| Compound | Symmetry | Method | Remark | Result |
|---|---|---|---|---|
| Al4SbAs3 | P21 | r²SCAN | - | orientationally averaged effective hole mass (harmonic average) 0.170 mₑ; ω_max(Γ) of the simulation cell 352.8 cm^-1; ΔE_mix vs. Pa3̄ AlAs and Pa3̄ AlSb 22.18 meV/atom |
| RbAuH₂I₄ | #23 | vdW-DF3-opt2 | - | orientationally averaged effective hole mass (harmonic average) 0.963 mₑ |
| Mg₂SnGeP₄ | #82 | GGA-PBEsol | - | orientationally averaged effective hole mass (harmonic average) 0.292 mₑ; G_H 28.16 GPa; Young's modulus (Voigt–Reuss–Hill average) 73.79 GPa; ω_max(Γ) of the simulation cell 375.1 cm^-1; ΔE_mix vs. I4̄2d MgGeP₂ and I4̄2d MgSnP₂ 3.898 meV/atom; Voigt-Reuss-Hill Poisson ratio ν_VRH 0.310 |
| magnesium beryllium cadmium telluride (Mg₄BeCdTe₆) | #8 | optPBE-vdW | - | orientationally averaged effective hole mass (harmonic average) 0.439 mₑ; ΔE_mix vs. P31m Be₅CdTe₆ and P31m Mg₅CdTe₆ 15.06 meV/atom |
| B₄AsP₃ | #8 | r2SCAN+D3(BJ) | - | orientationally averaged effective hole mass (harmonic average) 0.332 mₑ |
| Pt₂BrCl₅I₂ | #8 | r2SCAN+D3(BJ) | doubtful | orientationally averaged effective hole mass (harmonic average) 2.015 mₑ; G_H 11.95 GPa; Young's modulus (Voigt–Reuss–Hill average) 31.34 GPa; ω_max(Γ) of the simulation cell 328.8 cm^-1; ΔE_mix vs. C2/m PtCl₃I and C2/m PtBr₃I -6.132 meV/atom; Voigt-Reuss-Hill Poisson ratio ν_VRH 0.311 |
| sodium iridium sulfide (NaIrS₂) | #160 | r²SCAN | - | orientationally averaged effective hole mass (harmonic average) 1.005 mₑ |
| In₂Al₂PSb₃ | #115 | r²SCAN | - | orientationally averaged effective hole mass (harmonic average) 0.153 mₑ; G_H 29.98 GPa; Young's modulus (Voigt–Reuss–Hill average) 76.13 GPa; elastic constant C11 101.5 GPa; elastic constant C12 22.68 GPa |
| zirconium palladium antimonide (Zr₃Pd₄Sb₄) | #121 | GGA-PBEsol | - | orientationally averaged effective hole mass (harmonic average) 0.599 mₑ; G_H 46.16 GPa; Young's modulus (Voigt–Reuss–Hill average) 122.1 GPa; elastic constant C11 165.2 GPa; elastic constant C12 91.30 GPa |
| Al₂GaBAs₄ | #25 | r²SCAN | - | orientationally averaged effective hole mass (harmonic average) 0.207 mₑ; ω_max(Γ) of the simulation cell 583.2 cm^-1 |
| AgGa4AlS8 | P-42m | r²SCAN | - | orientationally averaged effective hole mass (harmonic average) 1.196 mₑ |
| magnesium lanthanum niobium oxide (Mg₂LaNbO₆) | #87 | r²SCAN | doubtful | orientationally averaged effective hole mass (harmonic average) 1.390 mₑ |
| LuTeH | #187 | TM | - | orientationally averaged effective hole mass (harmonic average) 0.177 mₑ |
| potassium tin bromide (K₂SnBr₄) | #12 | rev-vdW-DF2 | doubtful: it relaxed to a cell whose proportions differ from the given one's by over 8% | orientationally averaged effective hole mass (harmonic average) 1.252 mₑ; G_H 7.21 GPa; Young's modulus (Voigt–Reuss–Hill average) 18.72 GPa; Voigt-Reuss-Hill Poisson ratio ν_VRH 0.299; v_L (polycrystal) 2.671 km/s |
| magnesium cadmium zinc oxide (Mg₄CdZnO₆) | #12 | r²SCAN | - | orientationally averaged effective hole mass (harmonic average) 1.066 mₑ |
| MgZnGeSe₄ | #82 | r2SCAN+D3(BJ)-ATM | - | orientationally averaged effective hole mass (harmonic average) 0.625 mₑ |
| KTlTeSe₄ | #8 | GGA-PBEsol | - | orientationally averaged effective hole mass (harmonic average) 0.497 mₑ; G_H 10.91 GPa; Young's modulus (Voigt–Reuss–Hill average) 28.53 GPa; Voigt-Reuss-Hill Poisson ratio ν_VRH 0.307; v_L (polycrystal) 2.622 km/s |
| magnesium mercury telluride (Mg₃HgTe₄) | #6 | r²SCAN | - | orientationally averaged effective hole mass (harmonic average) 0.366 mₑ |
| Al₄NP₃ | #156 | r2SCAN+rVV10 | - | orientationally averaged effective hole mass (harmonic average) 0.459 mₑ |
| LaTeF | #129 | MN12-L | - | orientationally averaged effective hole mass (harmonic average) 0.402 mₑ |
| Cd₄SbAsI₂ | #82 | r²SCAN | doubtful | orientationally averaged effective hole mass (harmonic average) 0.665 mₑ |
| yttrium molybdenum oxide (Y₆MoO₁₂) | #148 | r2SCAN+D3(BJ) | - | orientationally averaged effective hole mass (harmonic average) 2.179 mₑ |
| CsKFeGeTe₄ | #23 | HSE | - | orientationally averaged effective hole mass (harmonic average) 0.403 mₑ; largest local spin magnetic moment μ_spin 3.684 μ_B; ΔE_mix vs. I4̄2m K₂FeGeTe₄ and I4̄2m Cs₂FeGeTe₄ 7.826 meV/atom |
| Ba₂SrPbTeS₃ | #6 | r²SCAN | doubtful | orientationally averaged effective hole mass (harmonic average) 0.689 mₑ |
| Ga₄TeS₃H₄ | #1 | rMS-RPBEl | - | orientationally averaged effective hole mass (harmonic average) 0.318 mₑ |
| yttrium indium tungsten oxide (YInW₂O₈) | #164 | r²SCAN | doubtful | orientationally averaged effective hole mass (harmonic average) 2.128 mₑ |
| calcium indium oxide (CaIn₂O₄) | #227 | r²SCAN | doubtful | orientationally averaged effective hole mass (harmonic average) 1.807 mₑ |
| Li₆PO₅I | #216 | GGA-PBEsol | doubtful | orientationally averaged effective hole mass (harmonic average) 3.156 mₑ |
| CsAgTe | P-6m2 | r²SCAN | - | orientationally averaged effective hole mass (harmonic average) 0.272 mₑ |
| yttrium scandium indium nitride (YSc₆InN₈) | #65 | r²SCAN | - | orientationally averaged effective hole mass (harmonic average) 0.419 mₑ |
| Cd4Zn4S5Se3 | R3m | r²SCAN | - | orientationally averaged effective hole mass (harmonic average) 0.479 mₑ |
| Mg₂Cd₂S₃Se | #156 | GGA-PBEsol | - | orientationally averaged effective hole mass (harmonic average) 0.427 mₑ; G_H 16.49 GPa; Young's modulus (Voigt–Reuss–Hill average) 45.05 GPa; elastic constant C11 80.24 GPa; elastic constant C12 47.89 GPa |